- gaseous RuF6⁺, quartet, cation of: ruthenium hexafluoride: ωB97X-D3(BJ) (remark: a ground state's spin is unsure; the ion may have a lower form) shortest center-to-ligand Ru-F distance 1.729 Å, longest centre–ligand distance r$_{max}$(Ru–F) 2.670 Å, min ∠F-Ru-F 67 deg, maximum F-Ru-F angle 179 deg
- gaseous RuF2(OH)⁻, quintet, anion of: difluoro(hydroxo)ruthenium: ωB97X-D3(BJ) (remark: a ground state's spin is unsure) shortest center-to-ligand Ru-F distance 1.986 Å, longest centre–ligand distance r$_{max}$(Ru–F) 2.055 Å, Ru–O distance 1.995 Å, angle F-Ru-F 111 deg, smallest ∠(F–Ru–O) 101 deg, largest angle subtended at Ru by F and O 147 deg
- gaseous RuF3⁺, triplet, cation of: ruthenium trifluoride: ωB97X-D3(BJ) (remark: a ground state's spin is unsure) shortest center-to-ligand Ru-F distance 1.741 Å, longest centre–ligand distance r$_{max}$(Ru–F) 1.773 Å, min ∠F-Ru-F 114 deg, maximum F-Ru-F angle 133 deg